First-principles data

We ran HSE06 on a neutral Se vacancy (site 2 of 2) in Pb6S2Se3Te (P-3m1) (36-atom cell) and found that its mean radial displacement of the defect's first coordination shell (positive outward) is -0.080 Å and its maximum host-atom displacement is 0.083 Å. When vanadium replacing chromium in hexagonal BaCrS₃ (No. 194) (1 out of 6) is calculated with HSE06, the density of states within about 0.4 eV of the Fermi energy is 0.144 states/eV per atom, the spin polarisation in the vicinity of the Fermi level is 69.21 %, the total magnetization of the cell is 11.01 μ_B and the largest on-site spin moment is 2.638 μ_B. When As substituting for Ge in Mn3Cu4Ge2 (P-62m) (1 in 6) is calculated with LDA, the density of states within about 0.4 eV of the Fermi energy is 0.667 states/eV per atom, the spin polarisation in the vicinity of the Fermi level is -33.91 % and the largest on-site spin moment is 2.942 μ_B. We ran PET-OMat-S (machine-learned potential) on monoclinic Ag₂BaS₂SiTe₂ (No. 5) and found that its V/N is 28.7 Å³ per atom. We ran r²SCAN on the Mn_Ti defect (site 1 of 3) in rhombohedral Ni₃Ti₄ (No. 148) (1 out of 16) and found that its cell parameter a is 11.19 Å, its c is 5.236 Å, its average distance from the dopant site to its 14 nearest neighbors is 2.716 Å and its change in average atomic volume is -1.663 %. We ran HSE06 on the Ca_Pd⁰ defect in tetragonal CaIn₇Pd₂ (No. 139) (30-atom cell, chemical potentials of the pure elements) (remark: doubtful: it includes the strain energy of another functional's geometry) and found that its defect formation enthalpy ΔH_f is 2.85 eV. We ran PBEsol on a (010) slab of orthorhombic manganese metal (Mn) (No. 63) (13.7 Å thick layer) and found that its surface energy per unit area is 3.56 J/m². When triclinic AgAs₈Au₃In₄ (No. 2) is calculated with PET-MAD-S 1.6 (machine-learned potential) (remark: doubtful: it relaxed to a cell whose proportions differ from the given one's by over 8%), the polycrystalline transverse sound velocity is 1.636 km/s and the θ_D^el is 192.1 K. We ran r2SCAN+D3(BJ) on Bi2CN17 (P1) (close pair) (remark: doubtful: the reference from which the result counts may be unsound) and found that its binding energy E_b of the defect pair (negative for attraction) is -1.565 eV. When monoclinic NbSe₄V (No. 12) is calculated with rVV10, the formation energy from the elements is -0.71 eV atom⁻¹. We ran HSE06 on an orthorhombic Hg₄MgSeTe₄(010) slab (No. 44) (6.8 Å thick layer) and found that its electron affinity is 4.08 eV. When orthorhombic HfNi₂Si (No. 51) is calculated with SevenNet-l3i5 (machine-learned potential), the formation energy from the elements is -0.64 eV atom⁻¹.